Calculated properties

We ran r²SCAN+rVV10 on Se₂TaTe₂W in P3m1 (+1% (0001) biaxial strain, out-of-plane dimension fixed) and found that its lowest zone-center optical phonon frequency (negative if imaginary) is 18.51 cm^-1.
We ran r²SCAN on ZrSi2-type HfSi₂ and found that its density of states within about 0.2 eV of the Fermi energy is 0.233 states/eV per atom.
When Na₂HfWO₆ (sodium hafnium tungsten oxide) in R3̄ is calculated with r²SCAN+D3(BJ), the volume is 11.9 Å^3/atom.
When Cs₄CuBr₃ (cesium copper bromide) in Cmmm is calculated with GGA-PBEsol, the direction-averaged optical dielectric constant is 3.069 and the n_avg (long-wavelength limit, mean over directions) is 1.752.
We ran r²SCAN+rVV10 on V₄NiPd intermetallic in Cmmm (-1.5% isotropic strain within the (001) plane) and found that its volume is 12.7 Å^3/atom.
We ran r²SCAN on CaPdAuGa intermetallic in R3m and found that its theoretical density is 8.249 g cm⁻³, its mean NN distance is 2.703 Å, its a is 4.425 Å, its unit-cell edge length c is 14.71 Å and its average distance from the Au site to its 10 nearest neighbors is 2.894 Å.
When B₃P₂Sb in P3m1 (+0.5% isotropic strain within the (0001) plane) is calculated with PBE0, the calculated VBM–CBM gap is 1.66 eV.
When Bi₂CdGe in I4̄2d is calculated with PET-MAD-S 1.6 (machine-learned potential), the volume is 35.0 Å^3/atom.
We ran GGA-PBEsol on NbAu₂Ag intermetallic in P4/mmm and found that its directionally averaged resistivity–mean free path product is 8.351 10⁻¹⁶ Ω m², its in-plane ρλ product is 7.114 10⁻¹⁶ Ω m², its c-axis resistivity scaling figure of merit (ρ_0λ) is 12.80 10⁻¹⁶ Ω m², its Hill-averaged Poisson ratio is 0.365, its longitudinal sound speed in the polycrystalline material is 3.963 km/s and its transverse elastic wave velocity in the polycrystal is 1.828 km/s.
We ran r²SCAN on CdSe₂Sn₂Te in P3m1 (-3% isotropic strain within the (0001) plane) (remark: without LO-TO splitting) and found that its highest optical phonon frequency at Γ is 157 cm^-1.
We ran HSEsol on TiCu₄Al intermetallic in Cmmm and found that its bulk elastic modulus is 153 GPa.
When Hf₂Zr₃In intermetallic in P4/mmm is calculated with MS-B86bl, the formation enthalpy is -0.12 eV atom⁻¹.
When RbAuS2 in P4/mbm is calculated with DFT-LDA, the volume is 24.7 Å^3/atom.
When KBiIn2I5Cl in P1 is calculated with DFT-LDA (remark: doubtful: it includes the strain energy of another functional's geometry), the formation enthalpy is -0.92 eV atom⁻¹.
When BaAgN2 in P4/mmm is calculated with GGA-PBEsol, the directionally averaged resistivity–mean free path product is 10.02 10⁻¹⁶ Ω m², the in-plane ρλ product is 8.583 10⁻¹⁶ Ω m², the c-axis resistivity scaling figure of merit (ρ_0λ) is 15.07 10⁻¹⁶ Ω m², the Hill-averaged Poisson ratio is 0.347, the longitudinal sound speed in the polycrystalline material is 4.255 km/s and the transverse elastic wave velocity in the polycrystal is 2.059 km/s.
We ran HISS on SrAg2SnGe in Imm2 and found that its calculated VBM–CBM gap is 0.00 eV.
We ran BEEF-vdW on Mn₂InB₂ (manganese indium boride) in Cmmm and found that its volume is 10.6 Å^3/atom.
We ran GGA-PBEsol on TiNiGe (titanium nickel germanide) in P6̄m2 (lattice parameters set to TiIrGe values) (remark: without LO-TO splitting) and found that its highest optical phonon frequency at Γ is 229 cm^-1.
We ran DFT-LDA on B₃In₂P₅ in Imm2 (lattice parameters set to Ga₂B₃P₅ values) and found that its density of states within about 0.2 eV of the Fermi energy is 0.059 states/eV per atom.
We ran MS1 on AsGeNa in R3m and found that its formation enthalpy is -0.32 eV atom⁻¹.
When HfAgNiAl intermetallic in P6₃mc is calculated with r²SCAN, the volume is 16.2 Å^3/atom.
We ran HSE on Ba₂AlBiO₆ (barium aluminum bismuth oxide) in Fm3̄m and found that its calculated VBM–CBM gap is 1.46 eV.
We ran GW (G₀W₀@r²SCAN) on weberite-type La₃O₇Ta in Cmcm and found that its calculated VBM–CBM gap is 5.39 eV. In the lab, it shows a band gap of 4.6 eV (orthorhombic weberite).
We ran r²SCAN on Al₂GeTe in I4̄2d and found that its formation enthalpy is -0.27 eV atom⁻¹.